Simulation summary

[r2SCAN] K2MgO2 [Ibam]: magnetic moment = 0.00 μB/atom
[r2SCAN] Nb2MoO8 [P1]: magnetic moment = 0.00 μB/atom
[r2SCAN] Y5Ge3C [P63/mcm]: magnetic moment = 0.00 μB/atom
[r2SCAN] Eu3HgO [Pm-3m]: magnetic moment = 4.50 μB/atom
[r2SCANh] Sr7Mg16PtP16 [Cm]: magnetic moment = 0.00 μB/atom
[HSE06] Mg4Sb2O9 [P-3c1]: magnetic moment = 0.00 μB/atom
[r2SCAN+rVV10] spinel magnesium gallium oxide: magnetic moment = 0.00 μB/atom
[r2SCAN] Ni2Ru [C2/m]: magnetic moment = 0.43 μB/atom